First-principles data

ωB97X-D3(BJ) run on gas-phase protolysis Ti(N(CH3)2)4 + CH3CH(CH3)OH → Ti(CH3CH(CH3)O)(N(CH3)2)3 + HN(CH3)2 finished: reaction entropy at 298 K and 1 bar = 1.8 J/(mol K), zero-point contribution to the reaction enthalpy = 3.3 kJ/mol
HSE06 run on Si, substitutional sulfur next to substitutional bismuth (SSi–BiSi), charge 0, spin 1/2, about Cs symmetry, nucleus: Si with 4 Si at 2.36 to 2.37 Å, 5.85 Å from the atom with the most spin, mean of 2 alike (remark: probably depends on the cell's size; the isotropic part lacks core polarization) finished: isotropic ²⁹Si hyperfine coupling a = -22.1 MHz, axial ²⁹Si hyperfine coupling b (A∥ = a + 2b) = -0.57 MHz
rev-vdW-DF2//r²SCAN+rVV10 run on low quartz SiO2(10-10) with 7.6 vicinal silanols per square nanometre, etch step (*O)3Si(OH) + H2O(g) → (*O)2Si(OH)2 + *OH (H2O breaking the Si-O back bond), 1.31 nm² slab model (remark: not checked against measurements) finished: adsorption energy before reaction (negative if bound) = -0.61 eV, reaction energy (from the separated reactants to the product) = 0.13 eV, reaction energy (from the separated reactants to the product, at the best site found) = -0.05 eV
HSE06 run on beta-Ga2O3 (#12), substitutional zinc on the gallium site next to substitutional iron on the gallium site (ZnGa–FeGa), charge +1, spin 3/2, on the Ga site with 4 O at a mean 1.84 Å and the Ga site with 6 O at a mean 2.00 Å, about C1 symmetry, nucleus: Fe with 6 O at 1.72 to 2.00 Å, part of the defect and with the most spin (remark: transition-metal guests' couplings missed their lab check; the ground state is unsure; the orbital term is left out, and may be large) finished: principal ⁵⁷Fe hyperfine value (smallest in size) = -11.5 MHz, principal ⁵⁷Fe hyperfine value (middle in size) = -14.1 MHz, principal ⁵⁷Fe hyperfine value (largest in size) = -15.8 MHz, core-polarization part of the isotropic ⁵⁷Fe hyperfine coupling = -31.1 MHz
r²SCAN molecular dynamics run on fluorinated monoclinic HfO2(-111), with 18.3 F per nm², after adding 6.1 HF per nm², one impact of a neutral 50 eV Ar atom, along the surface normal, aiming point 0.1 Å from the uppermost Hf atom, trajectory missing F 1.6 Å above the top by 1.11 Å and F 1.2 Å above the top by 1.72 Å, 0 K slab, depth d > 0 below the host's highest atom, d < 0 above it (remark: one trajectory, not a mean) finished: depth of the projectile (at 0.8 fs) = -4.60 Å, depth of the projectile (at 5 fs) = -3.95 Å, depth of the projectile (at 9.2 fs) = -3.30 Å, depth of the projectile (at 13.6 fs) = -2.65 Å, depth of the projectile (at 18.5 fs) = -2.02 Å, depth of the projectile (at 25.2 fs) = -1.46 Å
r²SCAN+rVV10 run on Ta3N5 (amorphous), reaction Ta-N + CH3OH → Ta-OCH3 + H-N of one molecule with one Ta-N bond, representative Ta–N bond of 2.09 Å, attacked Ta 5-coordinated by N, leaving N bonded to 4 Ta at 97°, 99° and 148° to the bond, pristine glass before the molecule arrives (remark: a learned potential made the glass) finished: Bader charge of the attacked Ta = 2.53 e, Bader charge of the leaving N = -1.60 e
r2SCAN run on vacancy-compensated N-doped ZrO2 (monoclinic, P21/c) with 3.12% N on anion sites and 1.56% vacancies on O sites, lattice-matched to the (111) plane of the polar phase at 0% biaxial strain, in its own lowest-energy orientation, Zr32O61N2 supercell (remark: not checked against measurements; the monoclinic phase is strongly distorted) finished: energy relative to the polar Pca21 film = 26.3 meV per formula unit
r²SCAN ΔSCF on r²SCAN+rVV10 geometries run on pristine β-Si3N4(0001), C atom (in C8H21N2Si; bonded to 3 H and C; one of 4 alike) of reacted SiH2(NEt2)2 (split into C8H21N2Si (on N and Si) and H (on Si)), surface coverage 0.67 nm⁻² (remark: its lab check passed, but had no case like this; the surface is metastable, as it has a lower form; other products may be lower) finished: core-level C 1s binding energy (from the vacuum level of the adsorbate-free surface, calibrated to one measured line) = 290.86 eV
HSE06 run on rutile GeO2, germanium vacancy (VGe), total magnetic moment 2 μB for q = -2 and 1 μB for q = -3 (remark: the carrier changes its orbital on the way; such barriers missed their lab check, and real ones can be far lower) finished: Marcus capture barrier (electron capture at charge -2) = 0.11 eV
r2SCAN run on diamond-cubic Ge (Fd-3m), Al on Ge's site next to C on Ge's site, in its lowest form at each charge finished: relaxation volume (charge -1, Fermi level at the valence band top) = -26.3 Å³, relaxation volume (charge -1, Fermi level at the conduction band bottom) = -33.8 Å³, slope of the formation energy with tensile biaxial strain in the (001) plane (charge -1, Fermi level at the valence band top) = 153 meV/%, slope of the formation energy with tensile strain under uniaxial stress along [110] (charge -1, Fermi level at the valence band top) = 75 meV/%
PBEsol run on NiAl (Pm-3m), kink in the step along [1-11] on the (110) surface, unreconstructed, from the vicinal (10 7 -2) surface with kinks 11.6 Å apart and terraces 8.5 Å wide, the sort of kink that has 0.5 fewer Al atoms than the crystal and its terraces would have, for the Ni atom with 8 neighbours within 2.98 Å finished: outward displacement from the bulk site (normal to the vicinal surface) = -0.21 Å, mean change in its bond lengths from the bulk = -3.4 %, centre of its occupied d states (relative to the Fermi level) = -1.78 eV
HSE06 ΔSCF on r²SCAN geometries run on In-Ga-Zn oxide (amorphous, 1:1:2 metal atomic ratio), O atom (neighbours Ga at 1.86 Å (which has 4 O), In at 2.09 Å (5 O), In at 2.19 Å (6 O); 2.49 Å from the defect) at interstitial H (charge -1; as H on metal; nearest metals Zn at 1.6 Å, In at 1.9 Å, Ga at 2.5 Å, Ga at 3.0 Å and Ga at 3.4 Å) (remark: not checked against measurements; a learned potential made the glass; usually not the lowest form at this charge; includes a lasting rearrangement of the glass; without the cell's charged background, about 0.2 eV higher per unit of positive charge) finished: core-level O 1s binding-energy shift (relative to its element's mean in the defect-free film) = -0.43 eV
HSE06 on r²SCAN geometries run on amorphous indium-gallium oxide (1:1 In:Ga), Ga atom (bonded to 5 O; 3.89 Å from the defect) at an O vacancy holding one H (charge +1; as H on metal; the missing O was bonded to 2 In and 2 Ga; nearest metals Ga at 1.6 Å, In at 2.2 Å, In at 2.3 Å, Ga at 2.6 Å and Ga at 3.6 Å) (remark: such values missed their lab check; a learned potential made the glass) finished: quadrupole coupling C_Q of ⁷¹Ga = 23.7 MHz
r2SCAN run on amorphous Ga-Zn oxide (Ga:Zn = 2:1), O atom (bonded to 3 Ga; 3.57 Å from the defect) at interstitial H (charge -1; as a hydroxyl; nearest metals Ga at 2.3 Å, Zn at 2.4 Å, Ga at 2.5 Å, Ga at 2.5 Å and Zn at 2.7 Å) (remark: such values missed their lab check; a learned potential made the glass; metals trap two of the electrons; includes a lasting rearrangement of the glass) finished: quadrupole coupling C_Q of ¹⁷O = 6.38 MHz, field-gradient asymmetry η = 0.07
r2SCAN run on amorphous Ga-Zn oxide (Ga:Zn = 1:1), O atom (bonded to 1 Ga and 3 Zn; 3.60 Å from the defect) at interstitial H (charge -1; as a hydroxyl; nearest metals Zn at 2.2 Å, Ga at 2.5 Å, Zn at 2.5 Å, Zn at 2.7 Å and Ga at 3.0 Å) (remark: such values missed their lab check; a learned potential made the glass; metals trap two of the electrons) finished: quadrupole coupling C_Q of ¹⁷O = 4.30 MHz, field-gradient asymmetry η = 0.41
LC-ωPBE + transition-state theory with a kT/h prefactor run on a Ge dangling bond (backed by two Ge and one Si) near the interface of SiO2 on relaxed Si0.25Ge0.75(001), 0.5 Å into the Si0.25Ge0.75 from interface 2, total charge 0, reaction: Ge• + H2O → Ge-OH + H (remark: one path at one site in one model; the released atom ends up bonded, not free; an end point may not be fully relaxed; more than one step, with one saddle converged; not checked against measurements) finished: log10 of the zero-point-corrected forward rate per second (at 125 °C) = -9.8, log10 of the zero-point-corrected forward rate per second (at 400 °C) = -0.3
rev-vdW-DF2 run on chlorine adatom defect on an unsupported 2H-WS2 monolayer with 2% in-plane biaxial tensile strain (remark: such values missed their lab check) finished: transition level above valence band (+1/0) = -0.07 eV, transition level below conduction band (+1/0) = 1.52 eV, transition level relative to the vacuum level (+1/0) = -5.94 eV, transition level above valence band (0/-1) = 0.88 eV, transition level below conduction band (0/-1) = 0.57 eV, transition level relative to the vacuum level (0/-1) = -4.99 eV
r2SCAN run on CuAl (#12), copper vacancy next to interstitial hydrogen (V(Cu)–H(i)), Cu vacancy on Wyckoff 4i, NN Al at 2.38 Å, β = 125° (remark: not checked against measurements) finished: formation energy relative to that of H's most stable site (extreme Cu-rich limit, where a native defect costs no energy) = 0.32 eV, formation energy relative to that of H's most stable site (extreme Al-rich limit, where a native defect costs no energy) = 0.07 eV, formation energy relative to that of H's most stable site (chemical potentials midway between their two extremes) = 0.09 eV
BEEF-vdW on rev-vdW-DF2 geometries run on (110) face of bare tantalum, ordered monolayer of the alkyne C12H5F17 (R-C≡CH → RCC* + ½ H2, R = 1H,1H,2H,2H-perfluorodecyl), grafting density 3.72 molecules/nm², 2 per simulation cell (remark: this kind of calculation missed its lab check; such changes were mostly too negative) finished: change in work function on coating = 0.93 eV
harmonic transition-state theory on RPBE//rev-vdW-DF2 run on reaction Rh(MeCp)(chd)* → Rh(MeCp)* + chd* on Rh(100), chd: 1,3-cyclohexadiene (remark: an adsorbed state has a lower form, perhaps behind a barrier; the path may rise further; only an estimate, as no saddle converged; the reactant is unbound in this method, so this means little) finished: log10 of the forward rate constant in s⁻¹ (200 °C) = 1.7, log10 of the forward rate constant in s⁻¹ (300 °C) = 3.6, log10 of the forward rate constant in s⁻¹ (400 °C) = 4.9
rev-vdW-DF2 with HSE06 band edges run on MgZn3Se4 (P-43m), C on Zn's site, an ordered alloy, with the pure elements as reservoirs (remark: not checked against measurements) finished: formation energy with Fermi level in mid gap = 6.11 eV, most stable charge with Fermi level in mid gap = 0.00 e
r²SCAN with HSE06 band edges run on HfZrO4 (#65), interstitial palladium (Pd(i)), dopant-favourable growth limit, μ_Pd − μ_Pd(elemental) = 0 eV (remark: a lower state may be missing; not checked against measurements) finished: formation energy with Fermi level in mid gap = 3.63 eV
ωB97M-V/SMD//B3LYP-D4 run on Si-N bond scission by aqueous HF in SiF3-N(SiH3)2 (a model cluster for Si3N4), associative attack at 1 molar etchant, with 6 more water molecules included explicitly (remark: this method missed its lab check; ωB97M-V's Si-N barriers are far below those from measured etch rates) finished: gas-phase electronic part of the Gibbs energy barrier at 25 °C = 68.4 kJ/mol, continuum solvation part of the Gibbs energy barrier at 25 °C = -43.7 kJ/mol, zero-point part of the Gibbs energy barrier at 25 °C = 1.3 kJ/mol, thermal enthalpy part of the Gibbs energy barrier at 25 °C = -3.1 kJ/mol, entropic (-TΔS) part of the Gibbs energy barrier at 25 °C = 8.6 kJ/mol
LC-ωPBE-D3(BJ)/SMD//B3LYP-D4 run on aqueous cleavage of the Si-B bond of SiH2(OH)-BH3⁻ (a cluster model of boron-doped silicon) by HF with H3O⁺, reactants plus 3 explicit H2O, preformed etchant complex conc. 1 M, direct non-adduct route (remark: this method missed its lab check; the change with temperature is unreliable) finished: log10 of the Eyring rate per bond in s⁻¹ (80 °C, 1 mol/L of preassociated etchant) = 1.9
optB88-vdW//rev-vdW-DF2 run on CH2C(C)C(C)CH2* → 2 CH2CC* on Al/Ru-terminated RuAl(110) (remark: not checked against measurements) finished: reaction energy (each species adsorbed separately) = 0.47 eV
rev-vdW-DF2 run on TiCpCl3 adsorbed on Si-terminated C54-TiSi2(111) precovered with 3.3 (Cp) per nm², lateral cell area: 1.82 nm² finished: net Bader charge on the adsorbate = -0.16 e, work function change on adsorption = -0.21 eV, highest harmonic wavenumber of the adsorbate = 3166 cm-1
optB88-vdW//rev-vdW-DF2 run on the reaction Zr(CH3)* + H* → Zr* + CH4* on Si-terminated ZrSi2(021) (axes c < a < b) (remark: the same calculation in rev-vdW-DF2 missed its lab check; only an estimate, as no saddle converged) finished: activation barrier from the separately adsorbed reactants = 1.00 eV
PBEsol run on anatase TiO2 with 1 In for Ti and 1 P for Ti in 16 formula units, lowest arrangement found, stress-free, space group Pm, the ideal anatase cell's axes a ≤ b (remark: the same calculation in PBEsol on the r2SCAN+rVV10 structure missed its lab check) finished: optical permittivity along a = 6.52, optical permittivity along b = 6.03, optical permittivity along c = 5.66
RPBE//rev-vdW-DF2 run on the reaction Al(CH3)ClI* → Al(CH3)Cl* + I* on Al-terminated D023-ZrAl3(110) (remark: this method puts whole depositions too far uphill) finished: reaction energy (each species adsorbed separately) = -0.28 eV
HSE06 ΔSCF run on amorphous HfO2 on amorphous Al2O3, O atom (bonded to 4 Hf at 2.02 to 2.80 Å; 6.0 Å from the defect's centre; 5.5 Å into the amorphous HfO2 from the interface) at an O vacancy (charge -2; 0.5 Å into the amorphous HfO2 from the interface) in a stack (remark: atoms' shifts narrowly missed their lab check; one small model of the interface; includes a wider rearrangement of the stack) finished: core-level O 1s binding-energy shift (relative to the same atom without the defect) = -0.48 eV
PBEsol run on W (#229), atomic H adsorbate on the (110)-oriented surface, H adsorbed at the step of unreconstructed vicinal (5 4 -1), binding to 2 W on the terrace and 1 at the foot of the step, 11.6 Å wide terraces, one H every 8.2 Å along the [1-11] step direction (remark: not checked against measurements; on a coarse k-mesh; may be a saddle) finished: energy above its best site at the step = 0.25 eV
PBEsol ΔSCF on r²SCAN+rVV10 geometries run on clean (0001) surface of ruthenium, C atom (bonded to 3 H and C; one of 4 alike) of intact adsorbed Zr(NEtMe)4, surface coverage 0.63 nm⁻² (remark: its lab check passed, but had no case like this) finished: core-level C 1s binding energy (from the Fermi level, calibrated to one measured line) = 284.60 eV